First-principles data

Formula  Space group  Theory  Remark  Result
Fe2O(AsO4)  I41/amd, #141  r²SCAN  -  largest local moment 3.70 μ_B; energy gain of the FM state over the most stable alternative spin configuration -66 meV per magnetic atom
EuIr4Ge2  Cmmm  r²SCAN  -  largest local moment 6.71 μ_B; Js 0.66 T; abs(P(EF)) 39 %; energy gain of the FM state over the most stable alternative spin configuration 3 meV per magnetic atom
KLa2VS5  I4/mcm  PBE  -  largest local moment 1.37 μ_B; Js 0.00 T; abs(P(EF)) 0.0 %; energy gain of the FM state over the most stable alternative spin configuration -1 meV per magnetic atom
Rb2AgCuF6  P4/mmm, #123  r²SCAN  -  largest local moment 0.94 μ_B; Js 0.08 T; abs(P(EF)) 0.0 %; energy gain of the FM state over the most stable alternative spin configuration 8 meV per magnetic atom
VFeBC  Cmcm, #63  r²SCAN  -  largest local moment 1.46 μ_B; Js 0.51 T; abs(P(EF)) 11 %; energy gain of the FM state over the most stable alternative spin configuration 4.4 meV per magnetic atom
Fe2BeGe2  Pnma, #62  r²SCAN  -  largest local moment 2.16 μ_B; Js 0.00 T; abs(P(EF)) 0.0 %; energy gain of the FM state over the most stable alternative spin configuration -103 meV per magnetic atom
Gd2NiZn3  Pmc21, #26  PBE  -  largest local moment 6.98 μ_B; Js 0.00 T; abs(P(EF)) 0.0 %; energy gain of the FM state over the most stable alternative spin configuration -3 meV per magnetic atom
Mn7VO12  C2/c  r2SCAN+U  the magnetic order is undecided  largest local moment 3.48 μ_B; Js 1.65 T; energy gain of the FM state over the most stable alternative spin configuration 0.5 meV per magnetic atom
NiCoF6  C2/m, #12  r2SCAN+U  -  largest local moment 3.07 μ_B; Js 0.00 T
MnBeAs  P4/nmm, #129  r2SCAN+rVV10  -  largest local moment 3.90 μ_B; Js 1.15 T; abs(P(EF)) 53 %; energy gain of the FM state over the most stable alternative spin configuration 26 meV per magnetic atom
FeHPO3 (iron(II) phosphite)  Cmc21, #36  r2SCAN+U  -  largest local moment 3.50 μ_B; Js 0.00 T; energy gain of the FM state over the most stable alternative spin configuration -2 meV per magnetic atom
YRh2Pb  Fm-3m, #225  r²SCAN  -  largest local moment 0.41 μ_B; Js 0.13 T; abs(P(EF)) 26 %; energy gain of the FM state over the most stable alternative spin configuration 16 meV per magnetic atom